DFT results

crystal; case; theory; remark; activation barrier [eV]; reverse barrier (from the adsorbed products) [eV]; overall barrier (largest rise from any state to a later one, desorption included) [eV]
non-crystalline SiO₂ with 4.1 surface OH per nm²; "reaction O-H* + O-Cu(acac)* → (O)2Cu* + Hacac (later ligand exchange; following O-H* + Cu(acac)2 → O-Cu(acac)* + Hacac; the grafted Cu is bonded to one O and one OH of the surface), 1.45 nm² cell"; RPBE//r²SCAN+rVV10; "r2SCAN+rVV10 missed its lab check on barriers; may be largely strain; one patch of a glass that a learned potential made"; 0.84; 0.05; 1.11